DFT results

| Formula | Space group | System | Method | Remark | Result |
|---|---|---|---|---|---|
| NbRhPtPd | P4mm | - | r2SCAN+rVV10 | doubtful: it includes the strain energy of another functional's geometry | energy of formation -0.37 eV per atom |
| MgZrCo2 | #225 | (110) in-plane biaxial strain of +3% | optB88-vdW | - | density of states within about 0.2 eV of the Fermi level 0.463 states/eV per atom; mean Fermi velocity 3.171 10⁵ m/s |
| CaTiIrAl | #129 | (110) in-plane biaxial strain of -0.5% | DFT-HSE06 | - | calculated band gap 0.00 eV |
| GaAlNBi | #156 | - | OFR2 | doubtful | mean Fermi velocity 8.137 10⁵ m/s |